Calculated properties

1. ordered In₀.₅Al₀.₅Sb (space group P4̄m2, tetragonal): DFT-PBE G_VRH 24.09 GPa, VRH-averaged elastic modulus E 60.94 GPa, C11 80.18 GPa, C12 18.08 GPa, C13 31.82 GPa